DFT results

[HSE06 hybrid DFT] InSbSe₃, Pb atom occupying an In lattice site in a sheet, dopant: Pb, 14.3% (remark: doubtful): ionisation energy = 5.87 eV
[r2SCAN meta-GGA] GeSiC(100) slab [I4₁md], t_film = 10.0 Å: density of states within about 0.2 eV of the Fermi energy = 0.251 states/eV per atom
[PET-OMat-S (machine-learned potential)] Au3Cu [Pm-3m], Ni substituting for Au, 1 in 24: substitution energy E_sub = 0.25 eV
[DFT-LDA] La₂Lu₂Co₂Sn₅ [Cm]: theoretical bandgap energy = 0.00 eV
[HSE06 hybrid DFT] Sc₃GaO(110) slab [Cmcm], t_film = 12.7 Å: theoretical bandgap energy = 0.00 eV
[PBEsol+DMFT] infinite-layer SrCuO₂ [P4/mmm]: largest paramagnetic-state d-shell local moment at long times = 0.162 μB, maximum instantaneous local moment of a d shell = 0.749 μB
[r²SCAN+D3(BJ)] InAl₂Sb₃(010) slab [Cc], t_film = 20.0 Å: ionisation energy = 4.94 eV
[r2SCAN meta-GGA] LaYNiCu(110) slab [F-43m], t_film = 4.9 Å: mean nearest-neighbor separation = 2.614 Å, slab thickness between the outermost nuclei = 2.954 Å, smallest interatomic separation = 2.500 Å
[r2SCAN meta-GGA] Tl₂CdGeSe₄ [I-42m]: volume per atom = 27.9 Å3/atom
[r2SCAN meta-GGA] SiGe(010) slab [Cm], 3.9 Å slab, dangling bonds saturated with H: electron affinity = 2.84 eV
[LAK] Y₃Ir₂NiAl₃ [P31m], neutral Al interstitial, 27-atom host supercell, chemical potentials taken from the elemental phases (remark: doubtful: it includes the strain energy of another functional's geometry): energy of formation = 2.61 eV
[N12-SX] barium hexafluorotitanate (BaTiF₆), thin film exposing the (11-20) face, slab thickness of about 7 Å: theoretical E_g (direct) = 6.924 eV
[r2SCAN meta-GGA] GaB₂NAs₂ [P3m1]: cell parameter a = 3.326 Å, lattice parameter c = 8.198 Å
[optPBE-vdW] Pd₃RhNi [Cm]: magnetic moment per atom = 0.51 μ_B/atom
[HSE06 hybrid DFT] Sr₂Bi₂O₂S₃ [C2/m]: ρ = 5.814 g/cm³, mean nearest-neighbor separation = 2.396 Å, cell parameter a = 13.15 Å, lattice parameter b = 3.975 Å, lattice parameter c = 9.569 Å, lattice parameter β (conventional cell) = 124.5 °
[AM05] Cs₂MoBr₆ [Fm-3m], S atom occupying a Br lattice site, 1/24 substitution: density of states within about 0.4 eV of the Fermi energy = 0.374 states/eV per atom, spin polarisation of the electronic states near the Fermi level = 97.53 %, M_tot per cell = 7.001 μB, largest single-site spin moment (m_max) = 1.741 μB
[PET-OMat-S (machine-learned potential)] MnNiSe₂(10-10) slab [P-3m1], t_film = 6.3 Å: E_surf = 0.40 J m-2
[HSE06 hybrid DFT] Zr₆FeGa₂ [P-62m], Pb atom occupying a Ga lattice site, 1/6 substitution: substitution energy E_sub = 0.43 eV
[r2SCAN meta-GGA] LaCu₂Zn₄(101) slab [I4/mmm], t_film = 12.1 Å: mean nearest-neighbor separation = 2.574 Å, slab thickness between the outermost nuclei = 10.94 Å, smallest interatomic separation = 2.440 Å
[HSE06 hybrid DFT] Ge₃Si₇C₂ [P3m1], neutral Ge monovacancy (next to 4 Si), 48-atom host supercell, chemical potentials taken from the elemental phases (remark: doubtful: it includes the strain energy of another functional's geometry): energy of formation = 2.11 eV
[PET-OMat-S (machine-learned potential)] TiPd₃Zn₂ [P4/mmm]: enthalpy of formation = -0.56 eV per atom
[DFT-LDA] NaBeP [P-6m2]: one-third of the trace of the high-frequency dielectric tensor = 7.176, orientationally averaged refractive index in the long-wavelength limit = 2.679
[PET-OMAD-S (machine-learned potential)] Ca3Mg4Ge4 [C2/m], neutral Ca vacancy (13-fold site), 33-atom cell, from the pure elements: energy of formation = 2.02 eV
[SevenNet-0 (machine-learned potential)] Ba₂CuZn₃Sn₄ [P-4m2], neutral Zn monovacancy (4-fold site), 30-atom host supercell, chemical potentials taken from the elemental phases: energy of formation = 0.43 eV
[GGA-PBEsol] Ni₃Ag₃Sn₂ [Pmm2], neutral Ni on the Sn site (site 2 of 2), 32-atom host supercell, chemical potentials taken from the elemental phases: energy of formation = 1.09 eV
[DFT-LDA] Ti6CoCu [I4/mmm], (100) surface, 8.4 Å film (remark: doubtful: it includes the strain energy of another functional's geometry): E_surf = 2.19 J m-2
[SOGGA] Sc₃AuGa₂ [P4/mmm]: volume per atom = 18.3 Å3/atom
[WC] Ga2Al2BAs5 [R3m], neutral Ga vacancy (site 2 of 2), 40-atom cell: theoretical energy of the lowest unoccupied state relative to the highest occupied state = 0.000 eV
[HSE06 hybrid DFT] Sc₅Fe₂Cu [Fmmm], neutral Sc on the Cu site, supercell size: 32 atoms: density of states within about 0.4 eV of the Fermi energy = 0.641 states/eV per atom, spin polarisation of the electronic states near the Fermi level = -5.32 %, M_tot per cell = 10.98 μB, largest single-site spin moment (m_max) = 2.825 μB
[GGA-PBEsol] Ba₄Mg₂RhCu [P-6m2]: density of states within about 0.4 eV of the Fermi energy = 0.876 states/eV per atom
[HSE06 hybrid DFT] TaMo₂S₆, neutral Mo monovacancy (site 1 of 2) in a sheet, supercell size: 27 atoms: density of states within about 0.4 eV of the Fermi energy = 0.344 states/eV per atom
[GGA-PBEsol] CuAu2Te4 [C2/m], neutral Cu vacancy, 28-atom cell: density of states within about 0.4 eV of the Fermi energy = 0.510 states/eV per atom